detailed balance with unit sticking on RPBE//rev-vdW-DF2 gives a HF surface species on tetragonal MoSi2(110) with Mo and Si in the outermost layer (remark: the same calculation in rev-vdW-DF2 missed its lab check on binding energies) a log10 of the desorption rate constant in s⁻¹ (200 °C) of 13.9, a log10 of the desorption rate constant in s⁻¹ (300 °C) of 14.0 and a log10 of the desorption rate constant in s⁻¹ (400 °C) of 14.0. detailed balance with unit sticking on rev-vdW-DF2 gives MoO2I2 adsorbed on Mo(321) (remark: this method missed its lab check on binding energies) a log10 of the desorption rate constant in s⁻¹ (200 °C) of -56.4, a log10 of the desorption rate constant in s⁻¹ (300 °C) of -43.4 and a log10 of the desorption rate constant in s⁻¹ (400 °C) of -34.3. detailed balance with unit sticking on optB88-vdW//rev-vdW-DF2 predicts that the CH3NCH2 adsorbate on a Ni/Si-terminated NiSi(010) slab (bulk axes b < a < c) (remark: the same calculation in rev-vdW-DF2 missed its lab check on binding energies) has a log10 of the desorption rate constant in s⁻¹ (200 °C) of -6.7, a log10 of the desorption rate constant in s⁻¹ (300 °C) of -2.4 and a log10 of the desorption rate constant in s⁻¹ (400 °C) of 0.6. detailed balance with unit sticking on r2SCAN+rVV10//rev-vdW-DF2 predicts that CF4 on Rh(111) (remark: the same calculation in rev-vdW-DF2 missed its lab check on binding energies; the slab's lower magnetic state isn't used) has a log10 of the desorption rate constant in s⁻¹ (200 °C) of 12.4, a log10 of the desorption rate constant in s⁻¹ (300 °C) of 12.7 and a log10 of the desorption rate constant in s⁻¹ (400 °C) of 12.8.